{"compound": "KNa3C4N4", "space_group": "Fmm2", "method": "MS2", "remark": "doubtful: it includes the strain energy of another functional's geometry", "E_mix (ref. NaCN and KCN, both Pmmn) [meV/atom]": 9.955}
{"compound": "LaTaNbAu2", "space_group": "I-4m2", "method": "PET-OMAD-S (machine-learned potential)", "cell volume per atom [Å^3/atom]": 21.2}
{"compound": "half-Heusler LiMgSb", "space_group": "F-43m", "method": "DFT (PBEsol)", "calculated energy band gap [eV]": 1.07}
{"compound": "tetragonal CuZn₂GaTe₄", "space_group": "I-42m, #121", "system": "+0.8% equibiaxial strain in (100)", "method": "DFT (r2SCAN)", "energy relative to the unstrained structure [meV/atom]": 0.799, "⟨σ∥⟩ (tension positive) [GPa]": 0.563}
{"compound": "tetragonal HgZnTe₂", "space_group": "I-42d, #122", "system": "P = 1.5 GPa", "method": "HISS", "remark": "without LO-TO splitting", "maximum zone-center phonon frequency (no LO-TO splitting) [1/cm]": 193}
{"compound": "trigonal Sc₂HfN₃", "space_group": "P-3m1, #164", "method": "DFT (r2SCAN)", "unit cell dimension a [Å]": 3.185, "c-axis lattice parameter [Å]": 7.808, "density [g/cm^3]": 7.514, "average nearest-neighbor distance [Å]": 2.236}
{"compound": "tetragonal Ti₃Pt₃Ge₂Sn", "space_group": "I-4m2, #119", "method": "mBJ", "directionally averaged hole effective mass (harmonic mean) [m_e]": 0.707}
{"compound": "monoclinic Ca₃Ga₂As₄", "space_group": "C2/c, #15", "method": "MACE-MPA-0 (machine-learned potential)", "cell volume per atom [Å^3/atom]": 24.9}
{"compound": "trigonal Hf₃Zr₂SSe₉", "space_group": "P3m1, #156", "method": "vdW-DF2", "CBM effective mass [m_e]": 0.66}
{"compound": "tetragonal Ni₂CuAl", "space_group": "I-4m2, #119", "method": "PET-OMat-S (machine-learned potential)", "second-order elastic constant C44 [GPa]": 95.24, "Poisson's ratio (Voigt–Reuss–Hill average)": 0.340, "polycrystalline longitudinal sound velocity [km/s]": 5.698, "S-wave velocity of the polycrystalline material [km/s]": 2.805, "Debye temperature (elastic) [K]": 414.4}
{"compound": "La2Cu4ZnHg3", "space_group": "C222", "method": "DFT (r2SCAN)", "S-wave velocity of the polycrystalline material [km/s]": 1.400, "Debye temperature (elastic) [K]": 172.8}
{"compound": "SnH4", "space_group": "C2/c", "system": "at 1 GPa", "method": "HSE06+D3", "cell volume per atom [Å^3/atom]": 13.7}